Computed values

bare TiN(100) surface, reaction MoO2Cl2 → MoO2Cl* + Cl* at a full inhibitor layer of 1,2-ethanedithiol (bound by ethanedithiol → C2H5S2* + ½ H2; 3.4 per nm²), less one molecule per cell,, 1.78 nm² cell by r2SCAN+rVV10 (remark: not checked against measurements; an unconfirmed saddle; the reference layer relaxed to a lower form) => transition-state energy referenced to the reactants at infinite separation -2.38 eV, barrier height measured from the adsorbed state 0.99 eV, change in transition-state energy on inhibition, inhibited minus uninhibited, most favourable site on each surface 1.57 eV
Si(110), with one H on each top Si atom, tricarbonyl(2,3-dimethylbutadiene)ruthenium adsorbed, 1.25 nm² cell, gas at 10 Pa by transition-state theory on rev-vdW-DF2//r2SCAN+rVV10 (remark: not checked against measurements) => log10 of the equilibrium site occupancy (fraction of sites) by the intact molecule at 250 °C, neglecting reactions -10.4
dried amorphous SiO2, with strained, exposed Si and 1.4 free OH per nm², reaction [C6H5N]H* + Ru(EtCp)2 → [C6H5N]Ru(EtCp)* + EtCpH (Ru(EtCp)2 = bis(ethylcyclopentadienyl)ruthenium) at a full inhibitor layer of aniline (bound by aniline → C6H6N* + H*; 1.4 per nm²), less one molecule per cell,, 1.45 nm² cell, gas at 10 Pa by transition-state theory on r2SCAN+rVV10 (remark: not checked against measurements; crowded by its periodic images; one patch of a glass that a learned potential made; the slab has a lower form; with estimated vibrations) => log10(ν / s⁻¹) of the reaction out of the adsorbed state at 250 °C 11.1, log10 k_fwd (k_fwd in s⁻¹, adsorbed reactant) at 250 °C -16.7
non-crystalline HfO2 with an areal fluorine density of 6.7 atoms nm⁻², Mo(CO)6 adsorbed, 1.19 nm² cell, gas at 10 Pa by transition-state theory on ωB97M-V//r2SCAN+rVV10 (remark: not checked against measurements; includes a rearrangement of the surface; one patch of a glass that a learned potential made; the slab has a lower form) => log10 of the equilibrium site occupancy (fraction of sites) by the intact molecule at 250 °C, neglecting reactions -5.3
(2×1)-reconstructed Si0.5Ge0.5(100) with each dimer atom capped by one H, reaction Si-H* + SiCl4 → Si-Cl* + SiHCl3, 1.22 nm² cell by rev-vdW-DF2//r2SCAN+rVV10 (remark: not checked against measurements; one random arrangement of the alloy) => reaction energy from the separated reactants to the adsorbed products -0.43 eV, ΔE, separated reactants → separated products -0.13 eV, ΔE_des (gaseous product) 0.30 eV
clean (110) facet of W, reaction [C2H5S]* + Hf(NMe2)4 → NMe2* + [C2H5S]Hf(NMe2)3 (Hf(NMe2)4 = tetrakis(dimethylamido)hafnium) at a full inhibitor layer of diethyl disulfide (bound by Et2S2 → 2 C2H5S*; 2.7 per nm²), 1.48 nm² cell, gas at 10 Pa by transition-state theory on r2SCAN+rVV10 (remark: not checked against measurements; with estimated vibrations) => log10(ν / s⁻¹) of the reaction out of the adsorbed state at 250 °C 8.5
distorted bare cubic TaN(100) surface, reaction MoO2Cl2 → MoOCl2* + O* at a full inhibitor layer of pyridine (bound by pyridine → C5H4N* + ½ H2; 5.2 per nm²), 1.54 nm² cell by optB88-vdW//r2SCAN+rVV10 (remark: not checked against measurements; the ideal slab's distortion is peculiar to this cell; the reference layer relaxed to a lower form) => transition-state energy referenced to the reactants at infinite separation 0.56 eV, change in transition-state energy on inhibition, inhibited minus uninhibited, most favourable site on each surface 5.38 eV, reaction energy from the separated reactants to the adsorbed products -0.89 eV
amorphous MoO3 with 4.1 OH per nm² (a model of molybdenum's native oxide), reaction Ru(tmm)(CO)3 → Ru(tmm)(CO)2* + CO (Ru(tmm)(CO)3 = tricarbonyl(trimethylenemethane)ruthenium) at a full inhibitor layer of butylphosphonic acid (bound by BuPO3H2 + OH* → PC4H10O3* + H2O; 3.4 per nm²), less one molecule per cell,, 1.46 nm² cell, gas at 10 Pa by transition-state theory on r2SCAN+rVV10 (remark: not checked against measurements; a structure isn't fully relaxed; from a constrained structure, not a true saddle; one patch of a glass that a learned potential made; the reference layer relaxed to a lower form; with estimated vibrations) => log10(ν / s⁻¹) of the reaction out of the adsorbed state at 250 °C 14.0, log10 k_fwd (k_fwd in s⁻¹, adsorbed reactant) at 250 °C -8.2
clean (110) facet of Mo, reaction MoO2Cl2 → MoO2Cl* + Cl* at a full inhibitor layer of octylphosphonic acid (bound by OctPO3H2 → PC8H18O3* + ½ H2; 5.9 per nm²), 1.54 nm² cell by rev-vdW-DF2//r2SCAN+rVV10 (remark: not checked against measurements; its electronic state is in doubt; the inhibitors move aside, over an unknown barrier; the top may be a constrained point on the way into the layer) => transition-state energy referenced to the reactants at infinite separation 6.35 eV
Ru(0001) precovered with one monolayer of H in threefold fcc hollows, reaction MoF6 → MoF5* + F*, 1.01 nm² cell, gas at 10 Pa by transition-state theory on rev-vdW-DF2//r2SCAN+rVV10 (remark: this method missed its lab check on sticking probabilities; a structure isn't fully relaxed; another reaction may be faster; the saddle may be that of another motion) => Arrhenius activation energy of the reaction from the adsorbed state at 250 °C 1.71 eV, log10 k_fwd (k_fwd in s⁻¹, adsorbed reactant) at 250 °C -3.2, log₁₀ of the forward reaction rate per surface site (s⁻¹) at 250 °C, back reaction ignored -10.5
clean (111) facet of Cu, reaction [C4H9S]* + Ru(tmm)(CO)3 → [C4H9S]Ru(tmm)(CO)2* + CO (Ru(tmm)(CO)3 = tricarbonyl(trimethylenemethane)ruthenium) at a full inhibitor layer of butanethiol (bound by BuSH → C4H9S* + ½ H2; 6.1 per nm²), 1.48 nm² cell, gas at 10 Pa by transition-state theory on optB88-vdW//r2SCAN+rVV10 (remark: not checked against measurements; from a constrained structure, not a true saddle; the final products' energy is unknown; with estimated vibrations) => base-10 logarithm of the per-site net rate in s⁻¹ at 150 °C, assuming no competing reactions -86.4, base-10 logarithm of the per-site net rate in s⁻¹ at 250 °C, assuming no competing reactions -70.1, base-10 logarithm of the per-site net rate in s⁻¹ at 350 °C, assuming no competing reactions -59.0
a-Si3N4 surface bearing 4.3 NH2 groups and 4.3 NH groups per nm², reaction Ru(acac)2(CO)2 → Ru(acac)2(CO)* + CO (Ru(acac)2(CO)2 = bis(acetylacetonato)dicarbonylruthenium), 2.33 nm² cell by r2SCAN+rVV10 (remark: one patch of a glass that a learned potential made; the saddle may be that of another motion; the slab has a lower form) => q_Bader of the reacting N atom at the transition state -2.37 e, q_Bader of the reacting Ru atom at the transition state 1.37 e, q_Bader of the reacting C atom at the transition state 1.19 e
native copper oxide modeled as Cu2O(100) with 5.6 bridging OH nm⁻², HfCl4 adsorbed on a full inhibitor layer of acetylacetone (enol) (bound by Hacac + OH* → C5H7O2* + H2O; 2.8 per nm²), less one molecule per cell,, 1.43 nm² cell, gas at 10 Pa by transition-state theory on r2SCAN+rVV10 (remark: not checked against measurements; with estimated vibrations) => log10 of the equilibrium site occupancy (fraction of sites) by the intact molecule at 250 °C, neglecting reactions 0.0
hydroxylated hexagonal La2O3(0001) (10.0 OH/nm²), reaction HfCl4 → HfCl3* + Cl* at a full inhibitor layer of aniline (bound by aniline + OH* → C6H6N* + H2O; 3.3 per nm²), 1.20 nm² cell by ωB97M-V//r2SCAN+rVV10 (remark: not checked against measurements; from a constrained structure, not a true saddle; other bonds change too; the slab has a lower form; the surface has many forms, and lower ones may exist; the top may be a constrained point on the way into the layer) => transition-state energy referenced to the reactants at infinite separation -0.02 eV, change in transition-state energy on inhibition, inhibited minus uninhibited, most favourable site on each surface 3.25 eV
germanium (100) surface, 2×1 dimer reconstruction, with one hydrogen atom on each dimer atom, reaction Ge-H* + SiHCl3 → Ge-Cl* + SiH2Cl2, 1.28 nm² cell, gas at 10 Pa by transition-state theory on r2SCAN+rVV10 (remark: this method missed its lab check on sticking probabilities) => Arrhenius activation energy of the reaction from the adsorbed state at 250 °C 1.40 eV, log10(ν / s⁻¹) of the reaction out of the adsorbed state at 250 °C 12.5, log10 k_fwd (k_fwd in s⁻¹, adsorbed reactant) at 250 °C -1.0, log10(k_−1/s⁻¹) for the reverse step at 250 °C 0.7, log10 of the reaction probability at 250 °C -15.1
amorphous Al2O3 with 7.2 OH per nm², reaction O-H* + SiHCl3 → O-SiHCl2* + HCl, 1.11 nm² cell by r2SCAN+rVV10 (remark: not checked against measurements; one patch of a glass that a learned potential made; other bonds change too; the slab has a lower form) => reaction energy from the separated reactants to the adsorbed products -1.46 eV
hydroxylated monoclinic ZrO2(-111), with 4.5 bridging OH per nm², reaction O-H* + Mo(cht)(CO)3 → O-Mo(CO)3(cht·H)* (Mo(cht)(CO)3 = tricarbonyl(cycloheptatriene)molybdenum), 1.33 nm² cell by HSE06-D3(BJ)//r2SCAN+rVV10 (remark: r2SCAN+rVV10 missed its lab check on barriers) => transition-state energy referenced to the reactants at infinite separation -0.42 eV, maximum activation energy from any minimum along the reaction path 0.89 eV
amorphous WO3 with 4.1 OH per nm² (a model of tungsten's native oxide), carrying the product of O-H* + Ru(dmbd)(CO)3 → O-Ru(CO)3(dmbd·H)*, reaction Ru(CO)3(dmbd·H)* + H2 → Ru(CO)2(dmbd·H)(H2)* + CO, 1.46 nm² cell, gas at 10 Pa by transition-state theory on rev-vdW-DF2//r2SCAN+rVV10 (remark: not checked against measurements; one patch of a glass that a learned potential made; the ligand could probably leave far faster unaided; the saddle may be that of another motion; with estimated vibrations) => base-10 logarithm of the per-site net rate in s⁻¹ at 150 °C, assuming no competing reactions -9.6, base-10 logarithm of the per-site net rate in s⁻¹ at 250 °C, assuming no competing reactions -6.5, base-10 logarithm of the per-site net rate in s⁻¹ at 350 °C, assuming no competing reactions -4.5, base-10 logarithm of the per-site net rate in s⁻¹ at 450 °C, assuming no competing reactions -3.0